Compound  Symmetry  Theory  Largest on-site spin moment [μB]
plutonium trifluoride (PuF₃)  P6₃/mmc, No. 194  mBEEF  5.051